Computed values

BLYP run on MgAgAs-type ErPdSb finished: isotropic modulus of rigidity = 36.6 GPa, polycrystalline Young's modulus E = 95.1 GPa, aggregate Poisson's ratio = 0.298, elastic tensor component C11 = 119 GPa, elastic tensor component C12 = 58.5 GPa, elastic tensor component C13 = 58.5 GPa; vs measured: Young's modulus = 123 GPa (half-Heusler, polycrystal, PEM)